Q: What does DFT (r2SCAN) give for BaCa<sub>2</sub>Zn<sub>4</sub> [Immm]?
A: The width of the hyperbolic frequency range is 0.00 eV and the interband ε<sub>2</sub> averaged over 800–2500 nm is 35.

Task: estimate the r²SCAN+rVV10 result for C<sub>4</sub>H<sub>7</sub>GaO<sub>8</sub> [Ibam].
Answer: theoretical minimum direct band gap 5.19 eV